Calculated properties

formula, symmetry, method, calculated smallest direct gap [eV]
Ag2HgGeS4, I-4, PBE0@PBE, 2.096